Calculations on a Ga atom (neighbours O at 1.84, 1.86 and 1.87 Å; H at 1.52 Å; nearest metal Ga at 3.18 Å; 1.52 Å from the defect) at an O vacancy holding two H (charge 0; as two H on metals; the missing O was bonded to 3 Ga; nearest metals Ga at 1.9 Å, Ga at 2.2 Å, Ga at 2.6 Å, Ga at 2.7 Å and Ga at 2.9 Å) in Ga2O3 (amorphous) with DFT-r2SCAN (remark: such values missed their lab check; a learned potential made the glass) yield a C_Q(⁷¹Ga) of -22.4 MHz and a quadrupolar asymmetry parameter ηQ of 0.08.
Calculations on a Ga atom (bonded to 4 O; 3.58 Å from the defect) at an O vacancy holding two H (charge 0; as two H on metals; the missing O was bonded to 1 In and 2 Ga; nearest metals Ga at 1.6 Å, Ga at 2.1 Å, In at 2.4 Å, Ga at 3.2 Å and Ga at 3.6 Å) in amorphous indium-gallium oxide (1:5 In:Ga) with DFT-r2SCAN (remark: such values missed their lab check; a learned potential made the glass) yield a C_Q(⁷¹Ga) of 21.8 MHz and a quadrupolar asymmetry parameter ηQ of 0.48.
Calculations on a Ga atom (bonded to 5 O and 1 H; to 5 O without the defect; 1.95 Å from the defect) at interstitial H (charge -1; as H on metal; nearest metals Ga at 1.6 Å, Ga at 2.0 Å, Ga at 2.9 Å, Ga at 3.0 Å and In at 3.1 Å) in amorphous In-Ga oxide (In:Ga = 1:2) with LAK on r2SCAN geometries (remark: such values missed their lab check; a learned potential made the glass; usually not the lowest form at this charge) yield a C_Q(⁷¹Ga) of -18.3 MHz.
Calculations on a Ga atom (bonded to 5 O; 3.53 Å from the defect) at an O vacancy holding two H (charge +2; as one H on metal and a hydroxyl; the missing O was bonded to 3 Ga; nearest metals Ga at 1.8 Å, Ga at 2.0 Å, Ga at 2.2 Å, Ga at 3.1 Å and Zn at 3.6 Å) in amorphous Ga-Zn oxide (Ga:Zn = 5:1) with LAK on r2SCAN geometries (remark: such values missed their lab check; a learned potential made the glass) yield a C_Q(⁷¹Ga) of 11.7 MHz.